First-principles data

CuAu-ordered Ga0.5Al0.5N by r2SCAN → lowest Γ-point phonon frequency excluding acoustic modes (imaginary reported as negative) 258.7 cm^-1, phonon thermal conductivity perpendicular to the c-axis at 300 K 161.5 W/m·K, mean phonon thermal conductivity κph at 300 K, excluding phonon-isotope scattering 157.6 W/m·K
ordered LaIn0.5Ga0.5 (Fm-3m, #225) by PBEsol → N(E) within ~0.2 eV of EF 0.638 states/eV per atom, Fermi velocity averaged over the Fermi surface 3.488 10⁵ m/s, Drude ħω_p (rms average over x, y and z) 3.340 eV, ρ0λ averaged over transport directions 27.07 10⁻¹⁶ Ω m²
MgSnS3 (Pnma, #62) by PBEsol (remark: doubtful) → average electron effective mass 0.20 m₀
Zr2SSeTe2 (P3m1), +0.8% uniaxial strain along [11-20] by r2SCAN+D3(BJ) → average transverse strain -0.247 %
Pt3In2S2 (R-3m, #166) by PET-OMAD-S (machine-learned potential) (remark: doubtful: the cell is unstable against strain in DFT) → second-order elastic constant C44 31.75 GPa, Hill-averaged Poisson ratio 0.400
Na3BiS4 (I-42m, #121) by r2SCAN (remark: without LO-TO splitting) → highest phonon wavenumber at q = 0 (without LO–TO splitting) 326 cm^-1
AgZn2AlS2O2 (Fmm2, #42) by r2SCAN+D4 (remark: doubtful) → relative permittivity εr (electronic contribution, averaged over directions) 5.178, directionally averaged long-wavelength refractive index 2.276
RbLiH2I4 (I222) by HSE06 → V/N 35.9 Å³/atom
Mg3NSb (Pm-3m), at 5 GPa by PBEsol → lowest Γ-point phonon frequency excluding acoustic modes (imaginary reported as negative) 168.6 cm^-1, linear birefringence (e-ray index minus o-ray index) 0.000
Zr3O (R-3c, #167) by PBEsol → N(E) within ~0.4 eV of EF 0.608 states/eV per atom
Fe2CoPd3 (P2/m, #10) by r2SCAN+rVV10 → net magnetic moment μ 1.59 μ_B/atom
YPt2Li (I4/mmm, #139) by BEEF-vdW → heat of formation -0.92 eV atom⁻¹